compound & space group & theory & volume per atom [Å^3/atom] \\
\hline
K2(NO3)I & R3m & r2SCAN & 24.8 \\
hexagonal OsTc$_2$C & No. 187 & r2SCAN & 12.0 \\
LiMo2H3 & P-3m1 & r2SCAN & 8.8 \\
scheelite-type TcNaO$_4$ & - & r2SCAN & 13.7 \\